First-principles data

Compound  Space group  Case  Method  Remark  Static ε_r
tetragonal ZrSi3C4  P-4m2  -  r²SCAN  doubtful  14.3
Zn2SnGeP4  I-4  -  GGA-PBEsol  doubtful  14.3
Cd3ZnSeTe3  Cm  -  r²SCAN  doubtful  10.9
wolframite indium tantalate  P2/c  ε_[010] = +1%, uniaxial  GGA-PBEsol  -  18.2
orthorhombic MgCd3S2Te2  Fmm2  -  GGA-PBEsol  doubtful  10.3
tetragonal ordered Sr0.8Ba0.2S  I4/mmm  -  GGA-PBEsol  -  12.6
monoclinic Sc2CuAgSn2S6  Cm  +2% uniaxial deformation along [100], cell otherwise fixed  GGA-PBEsol  doubtful  37.5
BaSnS2  P21/m  -  r²SCAN  doubtful  37.3